According to HSE06//r2SCAN+rVV10, Ge(111) with one H on every top Ge atom after H→F exchange of 0.8 per nm² (1.25 nm² cell) (remark: r2SCAN+rVV10 missed its lab check on level shifts) has a valence band maximum of the slab's upper half relative to vacuum of -5.01 eV and a lowest unoccupied state in the upper half of the slab, referenced to the vacuum level of -3.84 eV.

According to r2SCAN+rVV10, β-phase Si3N4(10-10) with 4.5 nm⁻² NH2 and 4.5 nm⁻² NH, with 4.5 nm⁻² NH2 exchanged for Cl (1.32 nm² cell) has a valence band maximum of the slab's upper half relative to vacuum of -6.18 eV and a lowest unoccupied state in the upper half of the slab, referenced to the vacuum level of -1.48 eV.